First-principles data

[r²SCAN] orthorhombic Y-Ni-Pb compound YNiPb in Pnma: 450 nm reflectance = 43 %, 550 nm reflectance = 44 %, 633 nm reflectance = 46 %, 650 nm reflectance = 47 %
[r²SCAN] orthorhombic Ni5Ge (nickel germanide) in Cmmm: CIELAB lightness L* = 85, CIELAB red-green coordinate a* = -1, yellowness (b*) = 3, chroma C* = 3
[r2SCAN+rVV10] triclinic C6H10N4O4 in P-1: bulk/shear modulus ratio = 2.07, longitudinal wave speed c_L = 4.21 km/s, transverse speed of sound = 2.28 km/s, average elastic wave velocity v_m = 2.55 km/s, Debye temperature T_D = 372 K, minimal lattice thermal conductivity (k_min) = 1.2 W/(m·K)
[r²SCAN] ZrTiIr2As2 in Pm: electron effective mass along the b axis = 0.22 m₀, effective mass of electrons in the plane perpendicular to that direction = 0.21 m₀
[r²SCAN] Ba2MgAg3As4 in P-4m2: ε′(633 nm) = 10, imaginary part of the dielectric constant at a wavelength of 633 nm = 6.1
[r²SCAN] trigonal Sr4Rh2TiO9 (strontium rhodium titanium oxide) in P321: C11 = 186 GPa, C12 = 70.8 GPa, C13 = 72.3 GPa, C33 = 257 GPa, C44 = 47.9 GPa, C14 = 6.9 GPa
[r²SCAN] triclinic AgTeSe in P1: electronic band gap at the r2SCAN level without SOC = 0.37 eV
[r2SCAN+rVV10] orthorhombic Ba2ZnPaS5 (barium zinc protactinium sulfide) in Cmc21: net spin moment = 0.0 Bohr magnetons per atom
[r2SCAN+rVV10] cubic Ag3TaTe4 (silver tantalum telluride) in P-43m: per-atom electron population of the occupied Te(5p) states = 4.5, band center ε_5p − E_VBM of occupied Te states = -2.64 eV
[r²SCAN] monoclinic Ba2PuNbO6 (barium plutonium niobium oxide) in C2/m: conduction-band density-of-states effective mass = 0.94 m₀, CB effective density of states at room temperature = 2.3e+19 cm⁻³, energy difference from the first conduction band to the next with the same spin = 0.08 eV, energy separation to the opposite-spin conduction band minimum = 0.34 eV, effective mass (holes) = 15 m₀, hole density-of-states effective mass = 9.9 m₀
[r2SCAN+rVV10] BaIn2ThCl8 in Pmmm: energy offset between the first and second valence bands = 0.24 eV
[r²SCAN] orthorhombic HfNb2Ru5B2 (hafnium niobium ruthenium boride) in Cmmm: calculated band gap with SOC = 0.00 eV
[r²SCAN] cubic Zr4Cu2C (zirconium copper carbide) in Fd-3m: zz component of the Cu electric-field-gradient tensor in its principal axis system = -1.08 ×10²¹ V/m², EFG asymmetry parameter η at the Cu site = 0.00, Cu quadrupolar coupling magnitude = 5.73 MHz, highest nuclear quadrupole resonance frequency of copper = 2.87 MHz, zz component of the C electric-field-gradient tensor in its principal axis system = 0.00 ×10²¹ V/m²
[r2SCAN+rVV10] Y3As2 in P-3m1: CIELAB lightness L* = 65, CIELAB red-green coordinate a* = 11, yellowness (b*) = 6, chroma C* = 13
[r²SCAN] TaRhPd6 in I4/mmm: unscreened Drude ħω_p = 3.87 eV, minimum Drude plasma frequency over polarization directions = 3.35 eV, lowest plasmon energy = 8.87 eV, LSPR quality factor −ε′/ε″ (λ = 633 nm) = 0.22, α_s (opaque sample) = 34 %, light transmittance τ_v of a 10 nm layer = 13 %
[r²SCAN] cubic Ba4Bi3ZnO12 (barium bismuth zinc oxide) in Im-3m: DOS(E_F) = 0.068 per eV per atom
[r²SCAN] monoclinic Fe2Se3 (iron selenide) in C2/m: modulus of elasticity in shear = 27.4 GPa, modulus of elasticity in tension = 69.5 GPa, negative ratio of transverse to axial strain = 0.27, ρ_calc = 5.87 g/cm^3, bulk modulus = 50.1 GPa, universal anisotropy index A^U = 0.16
[HSE] orthorhombic C7H6Cl2OS in P212121: calculated band-gap energy = 4.5 eV
[r²SCAN] monoclinic Ag3Ca2AsO6 in C2/m: conduction-band density-of-states effective mass = 0.53 m₀, CB effective density of states at room temperature = 9.7e+18 cm⁻³, energy distance from the lowest conduction band to the next = 2.95 eV, effective mass (holes) = 1.7 m₀, hole density-of-states effective mass = 2.1 m₀, effective density of states in the valence band at room temperature = 7.9e+19 cm⁻³
[r2SCAN+rVV10] Rb3Mg2PuCl9 in P-3m1: effective density of states in the valence band at room temperature = 9.5e+20 cm⁻³, VB1–VB2 splitting in the spin channel of the VBM = 0.00 eV
[r²SCAN] tetragonal Cu2PdSi (copper palladium silicide) in I-4m2: average Cu Bader charge = 0.13 e, average Pd Bader charge = -0.53 e, average Si Bader charge = 0.27 e
[r²SCAN] monoclinic ReCsOF6 in P21/c: C44 = 8.6 GPa, C55 = 7.9 GPa, C66 = 6.6 GPa, C15 = 1.0 GPa, C25 = 0.8 GPa, C35 = 0.7 GPa
[r2SCAN+U+rVV10] TlFeBr5 in P-1: formation energy per atom = -0.6 eV/atom
[r²SCAN] Heusler InPd2Er: per-atom electron population of the occupied Er(5d) states = 2.0, centre of gravity of the occupied Er 5d states with respect to the Fermi energy = -2.90 eV, per-atom electron population of the occupied Pd(4d) states = 9.3, centre of gravity of the occupied Pd 4d states with respect to the Fermi energy = -3.26 eV, per-atom electron population of the occupied In(5s) states = 1.1, centre of gravity of the occupied In 5s states with respect to the Fermi energy = -6.09 eV
[r²SCAN] Pr3ReO8 in P21/c: per-atom electron population of the occupied Pr(5d) states = 1.2, band center ε_5d − E_VBM of occupied Pr states = -2.19 eV, per-atom electron population of the occupied Re(5d) states = 3.8, band center ε_5d − E_VBM of occupied Re states = -5.14 eV, per-atom electron population of the occupied O(2p) states = 4.8, band center ε_2p − E_VBM of occupied O states = -1.99 eV
[r²SCAN] rhombohedral Pd-Pt-Ga compound PdPt3Ga4 in R3: orbital-resolved DOS at E_F for Pd 4d (eV⁻¹ per Pd atom) = 0.14, orbital-resolved DOS at E_F for Pt 5d (eV⁻¹ per Pt atom) = 0.18, orbital-resolved DOS at E_F for Ga 4s (eV⁻¹ per Ga atom) = 0.047, orbital-resolved DOS at E_F for Ga 4p (eV⁻¹ per Ga atom) = 0.17
[r2SCAN+U] FeInF6 in R-3: in-plane (ab) hole effective mass = 2.3 m₀, m_h* (∥ c) = 1.6 m₀
[r²SCAN] hexagonal Cs2NaAu3C6N6 in P63/mmc: formation energy per atom = -0.1 eV/atom
[r²SCAN] tetragonal Ca2Pd4BiSb3 (calcium palladium bismuth antimonide) in P-4m2: calculated band gap with SOC = 0.00 eV
[r²SCAN] GdMgCu in P-62m: Gd magnetic moment = 7.28 Bohr magnetons, Mg magnetic moment = 0.03 Bohr magnetons
[r2SCAN+rVV10] Cs4YI7 in C2/m: closest Y–I contact distance = 2.97 Å, closest Cs–I contact distance = 3.70 Å
[HSE] triclinic SrPF7 in P-1: calculated lowest direct bandgap = 9.16 eV, calculated band gap with SOC = 9.16 eV